PET-OMat-S (machine-learned potential) predicts that a neutral Sc-on-In antisite (site 3 of 3) in Sc2In3Ga3N8 (P3m1) (48-atom cell, from the pure elements) has an energy of formation of -3.5 eV.
MACE-MPA-0+D3(BJ) (machine-learned potential) predicts that a neutral vacant Se site (next to 1 Mg, 3 Na and 2 Zr) in Na2MgZrSe4 (P2/m) (vs. pure elements, 32 atoms/cell) has an energy of formation of 3.2 eV.
MACE-MPA-0 (machine-learned potential) predicts that a neutral vacant K site (site 2 of 2) in K3TiNb2O9 (P-3m1) (vs. pure elements, 30 atoms/cell) has an energy of formation of 4.3 eV.
AM05 predicts that a neutral Li interstitial defect in TiHf2NbO8 (Cmmm) (vs. pure elements, 24 atoms/cell) (remark: doubtful: it includes the strain energy of another functional's geometry) has an energy of formation of -0.6 eV.
DFT (PBEsol) gives a neutral Al antisite on the P site in GaAlPAs (Pmm2) (vs. pure elements, 32 atoms/cell) an energy of formation of 3.4 eV.
DFT (r2SCAN) gives a neutral vacant Hf site (next to 12 Al, 1 Hf and 3 W) in Hf3WAl8 (Cm) (vs. pure elements, 36 atoms/cell) an energy of formation of 2.6 eV.
hybrid DFT (HSE06) gives a neutral H interstitial defect in TiSiC2 (P-4m2) (vs. pure elements, 32 atoms/cell) (remark: doubtful: it includes the strain energy of another functional's geometry) an energy of formation of 0.9 eV.
DFT (r2SCAN) predicts that a neutral vacant Bi site (site 1 of 3) in La2RhBi4 (P-4m2) (vs. pure elements, 28 atoms/cell) has an energy of formation of 0.9 eV.
DFT (PBEsol) gives a neutral Zn-on-Cu antisite (site 2 of 2) in Cu6ZnAl (P-6m2) (24-atom cell, from the pure elements) an energy of formation of 0.1 eV.
r2SCAN+rVV10 gives a neutral vacant S site (next to 4 Ni) in CoNi5S8 (I-4m2) (vs. pure elements, 28 atoms/cell) an energy of formation of 1.9 eV.
hybrid DFT (HSE06) predicts that a neutral Ga-on-Ag antisite in LaAu4AgGa2 (R-3m) (32-atom cell, from the pure elements) (remark: doubtful: it includes the strain energy of another functional's geometry) has an energy of formation of -0.4 eV.
rSCAN predicts that a neutral vacant Mo site in V2Mo2Al3 (R-3m) (vs. pure elements, 28 atoms/cell) (remark: doubtful: it includes the strain energy of another functional's geometry) has an energy of formation of 2.0 eV.